{"formula": "lead(II) selenide", "case": "nanosheet", "xc": "HSE06", "calculated smallest direct gap [eV]": 1.824}
{"formula": "ordered InP0.25As0.75", "sg": "Amm2, orthorhombic", "xc": "B3LYP", "calculated smallest direct gap [eV]": 0.859}
{"formula": "Ruddlesden-Popper Ba2ZrS4", "case": "(001) plane strained biaxially by +0.5%", "xc": "PBE", "calculated smallest direct gap [eV]": 0.703}
{"formula": "InGa3TeSe3", "sg": "P3m1", "case": "+3% uniaxial strain along [11-20], other dimensions held", "xc": "B3LYP", "remark": "doubtful: the step to a band edge, which was taken from another method's bands, may not hold here", "calculated smallest direct gap [eV]": 0.778}
{"formula": "AlBAs2", "sg": "R3m", "xc": "GW (G0W0@PBEsol)", "calculated smallest direct gap [eV]": 1.251}
{"formula": "ordered Cd0.5Zn0.5S", "sg": "R3m, rhombohedral", "xc": "SCAN", "calculated smallest direct gap [eV]": 1.686}
{"formula": "HfSiO4", "sg": "Cmmm", "case": "-2% biaxial strain in the (001) plane", "xc": "PBE0@PBE", "calculated smallest direct gap [eV]": 4.590}
{"formula": "yttrium orthoniobate", "sg": "P2/c, monoclinic", "xc": "HSE06@PBE", "calculated smallest direct gap [eV]": 5.774, "experiment": "YNbO4 (C2/c): optical gap = 4.1 eV (absorbance spectrum)"}
{"formula": "SnPtSe4", "case": "nanosheet", "xc": "HSEsol", "calculated smallest direct gap [eV]": 1.957}
{"formula": "Ga2In3AlN6", "sg": "Amm2", "case": "on the lattice of Sc2In3AlN6", "xc": "MS2", "calculated smallest direct gap [eV]": 0.896}
{"formula": "potassium nitrite", "sg": "Cm, monoclinic", "xc": "PBE0@PBE", "calculated smallest direct gap [eV]": 5.394}
{"formula": "Si3Ge2Sn", "sg": "P3m1, trigonal", "xc": "PBEsol", "remark": "doubtful: the gap is so narrow that the bands may be crossed or inverted", "calculated smallest direct gap [eV]": 0.161}
{"formula": "Pb3S2Se", "sg": "P2/m", "xc": "HSE06", "calculated smallest direct gap [eV]": 0.653}
{"formula": "BaSrZrSnO6", "sg": "F-43m, cubic", "case": "ε_[001] = +1.5%, uniaxial", "xc": "PBEsol", "calculated smallest direct gap [eV]": 4.200}
{"formula": "TiS2", "sg": "P63mc", "case": "on the lattice of SnS2", "xc": "LDA", "calculated smallest direct gap [eV]": 0.204}
{"formula": "rhombohedral BiAlO3", "case": "(0001) plane strained biaxially by +1%", "xc": "PBEsol", "calculated smallest direct gap [eV]": 2.922}